Task: estimate the GLLB-SC result for Al<sub>2</sub>GaN<sub>4</sub>Sc (Cmmm).
Answer: theoretical VBM–CBM gap 4.13 eV

Task: estimate the DFT-LDA result for MgLu2HfO6 (R-3).
Answer: bulk modulus K 126 GPa

Task: estimate the rMS-RPBEl result for AgCuZn (P3m1).
Answer: cell volume per atom 14.4 A^3/atom

Q: What does r2SCAN meta-GGA give for ScCaNaF₆ (P3)?
A: The ΔE<sub>f</sub> is -3.96 eV atom⁻¹.